First-principles data

When the reaction Zr(NH2)4* → Zr vacancy + Zr(NH2)4(g) at a top Zr atom (originally bonded to 6 F) on β-ZrF₄(100) surface (A = 1.54 nm² per surface cell) is calculated with ωB97M-V//r²SCAN+rVV10 (remark: not checked against measurements; a state may be metastable), the desorption energy of the etch product is 4.64 eV.

We ran RPBE//r²SCAN+rVV10 on the reaction Zr(Me2amd)2* + 2 F* → Zr vacancy + ZrF2(Me2amd)2(g) (Me2amd = N,N'-dimethylacetamidinate) at a top Zr atom (originally bonded to 6 F) on β-ZrF₄(100) surface (A = 1.54 nm² per surface cell) (remark: not checked against measurements; a state may be metastable) and found that its desorption energy of the etch product is -0.83 eV.

We ran rev-vdW-DF2//r²SCAN+rVV10 on the reaction ScBr2* + F* → Sc vacancy + ScFBr2(g) at a top Sc atom (originally bonded to 5 F) on ScF3(100) at its fivefold site (1.62 nm² cell) (remark: not checked against measurements; a state may be metastable; the vacancy's form may be peculiar to r2SCAN+rVV10) and found that its desorption energy of the etch product is 5.05 eV.

When the reaction Al(CF3COO)* + 2 F* → Al vacancy + AlF2(CF3COO)(g) at a top Al atom (originally bonded to 3 O and 3 F) on fluorinated α-phase Al₂O₃(0001) with 15.3 F per square nanometre (A = 1.37 nm² per surface cell) is calculated with r²SCAN+rVV10 (remark: not checked against measurements), the desorption energy of the etch product is 3.78 eV.

When the reaction Al(NMe2)2* + F* → Al vacancy + AlF(NMe2)2(g) at a top Al atom (originally bonded to 5 F) on fivefold-coordinated site on the α-AlF₃ (011̄2) surface (A = 1.92 nm² per surface cell) is calculated with rev-vdW-DF2//r²SCAN+rVV10 (remark: not checked against measurements; a state may be metastable), the desorption energy of the etch product is 3.98 eV.

We ran RPBE//r²SCAN+rVV10 on the reaction Ag(NMe2)* → Ag vacancy + Ag(NMe2)(g) at a top Ag atom (originally bonded to 4 Cl) on AgCl(100) surface (A = 1.81 nm² per surface cell) (remark: not checked against measurements; includes a rearrangement of the surface; the whole slab distorted, so it may not be the real surface) and found that its desorption energy of the etch product is 1.12 eV.

We ran HSE06-D3(BJ)//r²SCAN+rVV10 on the reaction Hf(hfac)* + 3 F* → Hf vacancy + HfF3(hfac)(g) at a top Hf atom (originally bonded to 6 F) on HfF₄(100) surface (A = 1.52 nm² per surface cell) (remark: not checked against measurements) and found that its desorption energy of the etch product is 3.79 eV.

We ran HSE06-D3(BJ)//r²SCAN+rVV10 on the reaction La(OCH3)3* → La vacancy + La(OCH3)3(g) at a top La atom (originally bonded to 9 F) on LaF3(0001) (1.33 nm² cell) (remark: not checked against measurements) and found that its desorption energy of the etch product is 6.21 eV.

We ran HSE06-D3(BJ)//r²SCAN+rVV10 on the reaction Zr(acac)4* → Zr vacancy + Zr(acac)4(g) at a top Zr atom (originally bonded to already come out onto the surface, 6.4 Å from its site, and has 6 F) on fluorinated monoclinic ZrO2(-111), with 18.0 F per nm² (in a rebuilt form of the surface, 1.33 nm² cell) (remark: not checked against measurements; a state may be metastable; crowded by its periodic images; includes a rearrangement of the surface; the surface has many rebuilt forms, and lower ones may exist; the surface is metastable, as it has a lower form) and found that its desorption energy of the etch product is 3.71 eV.

We ran ωB97M-V//r²SCAN+rVV10 on the reaction Hf(C2H5)4* → Hf vacancy + Hf(C2H5)4(g) at a top Hf atom (originally bonded to 5 F and 1 O) on amorphous HfO₂ with 6.7 F/nm² (A = 1.19 nm² per surface cell) (remark: not checked against measurements; a state may be metastable; one patch of a glass that a learned potential made; the surface is metastable, as it has a lower form) and found that its desorption energy of the etch product is 3.37 eV.

When the reaction ZrI* + 3 F* → Zr vacancy + ZrF3I(g) at a top Zr atom (originally bonded to already come out onto the surface, 6.4 Å from its site, and has 6 F) on fluorine-terminated m-ZrO₂(1̄11) with a F surface density of 18.0 nm⁻² (1.33 nm² cell of a rebuilt version of the surface) is calculated with r²SCAN+rVV10 (remark: not checked against measurements; the surface has many rebuilt forms, and lower ones may exist; the surface is metastable, as it has a lower form), the desorption energy of the etch product is 2.50 eV.

We ran r²SCAN+rVV10 on the reaction ZnBr2* → Zn vacancy + ZnBr2(g) at a top Zn atom (originally bonded to 5 F) on ZnF₂(110) surface (A = 1.65 nm² per surface cell) (remark: not checked against measurements) and found that its desorption energy of the etch product is 3.15 eV.

We ran r²SCAN+rVV10 on the reaction Rh(HCOO)3* → Rh(HCOO)3(g) at the added Rh atom (originally bonded to 3 Rh) on adatom-bearing Rh(111) (A = 1.55 nm² per surface cell) (remark: not checked against measurements; a state may be metastable; r2SCAN+rVV10's magnetism here may be an artefact) and found that its desorption energy of the etch product is 3.85 eV.

We ran RPBE//r²SCAN+rVV10 on the reaction La(NH3)2* + 3 Cl* → La vacancy + LaCl3(NH3)2(g) at a top La atom (originally bonded to 8 Cl) on LaCl₃(101̄0) surface (A = 1.96 nm² per surface cell) (remark: not checked against measurements; a state may be metastable) and found that its desorption energy of the etch product is 1.36 eV.

We ran r²SCAN+rVV10 on the reaction Ni(TMEDA)* + 2 Cl* → Ni vacancy + NiCl2(TMEDA)(g) (TMEDA = tetramethylethylenediamine) at a top Ni atom (originally bonded to 5 Cl) on NiCl₂(101̄4) surface (A = 1.44 nm² per surface cell) (remark: not checked against measurements) and found that its desorption energy of the etch product is 2.82 eV.

When the reaction Zn(OH)* + F* → Zn vacancy + ZnF(OH)(g) at a top Zn atom (originally bonded to 4 F and 1 O) on F-terminated wurtzite ZnO(101̄0) with 11.9 F/nm² (A = 1.34 nm² per surface cell) is calculated with HSE06-D3(BJ)//r²SCAN+rVV10 (remark: not checked against measurements; the surface is metastable, as it has a lower form), the desorption energy of the etch product is 2.90 eV.

When the reaction Y(HCOO)* + 2 F* → Y vacancy + YF2(HCOO)(g) at a top Y atom (originally bonded to 3 O and 3 F) on fluorinated bixbyite Y₂O₃(111) with 3.1 F/nm² (A = 1.94 nm² per surface cell) is calculated with rev-vdW-DF2//r²SCAN+rVV10 (remark: not checked against measurements; a state may be metastable), the desorption energy of the etch product is 7.29 eV.

We ran HSE06-D3(BJ)//r²SCAN+rVV10 on the reaction Ga(acac)* + 2 F* → Ga vacancy + GaF2(acac)(g) at a top Ga atom (originally bonded to 5 F) on five-coordinate site of GaF₃(011̄2) (A = 2.01 nm² per surface cell) (remark: not checked against measurements) and found that its desorption energy of the etch product is 4.32 eV.

We ran ωB97M-V//r²SCAN+rVV10 on the reaction MgH2* → Mg vacancy + MgH2(g) at a top Mg atom (originally bonded to 5 Cl) on MgCl₂(101̄4) surface (A = 1.56 nm² per surface cell) (remark: not checked against measurements) and found that its desorption energy of the etch product is 2.62 eV.

We ran ωB97M-V//r²SCAN+rVV10 on the reaction Co(CH3CN)* + 2 Cl* → Co vacancy + CoCl2(CH3CN)(g) at a top Co atom (originally bonded to 5 Cl) on CoCl2(10-14) (1.49 nm² cell) (remark: not checked against measurements) and found that its desorption energy of the etch product is 3.06 eV.

When the reaction Mn(CH3)* + Cl* → Mn vacancy + MnCl(CH3)(g) at a top Mn atom (originally bonded to 5 Cl) on MnCl₂(101̄4) surface (A = 1.58 nm² per surface cell) is calculated with r²SCAN+rVV10 (remark: not checked against measurements), the desorption energy of the etch product is 2.20 eV.

We ran ωB97M-V//r²SCAN+rVV10 on the reaction AlI3* → Al vacancy + AlI3(g) at a top Al atom (originally bonded to 4 F and 2 O) on AlOF in amorphous form (1.39 nm² cell of a rebuilt version of the surface) (remark: not checked against measurements; a state may be metastable; one site of one small amorphous model) and found that its desorption energy of the etch product is 3.90 eV.

We ran HSE06-D3(BJ)//r²SCAN+rVV10 on the reaction Sn(hfac)4* → Sn vacancy + Sn(hfac)4(g) at a top Sn atom (originally bonded to 6 F) on SnF4(001) (1.65 nm² cell) (remark: not checked against measurements; a state may be metastable) and found that its desorption energy of the etch product is 0.85 eV.

We ran rev-vdW-DF2//r²SCAN+rVV10 on the reaction Cu(tfac)* + H* (on O) → Cu vacancy holding 1 H + Cu(tfac)(g) (tfac = trifluoroacetylacetonate) at a top Cu atom (originally bonded to 1 O) on Cu₂O(111) at zero adsorbate coverage (A = 1.24 nm² per surface cell) (remark: not checked against measurements; its electronic state is in doubt) and found that its desorption energy of the etch product is 2.57 eV.

When the reaction Cu(OCH3)2* → Cu vacancy + Cu(OCH3)2(g) at a top Cu atom (originally bonded to 4 Cl) on CuCl2(001) (1.67 nm² cell) is calculated with rev-vdW-DF2//r²SCAN+rVV10 (remark: not checked against measurements; a lower magnetic state may exist; a state may be metastable; its electronic state is in doubt), the desorption energy of the etch product is 3.29 eV.

We ran r²SCAN+rVV10 on the reaction Co(Me2amd)* → Co(Me2amd)(g) (Me2amd = N,N'-dimethylacetamidinate) at the added Co atom (originally bonded to 3 Co) on adatom-bearing Co(0001) (A = 1.31 nm² per surface cell) (remark: not checked against measurements; a state may be metastable) and found that its desorption energy of the etch product is 4.70 eV.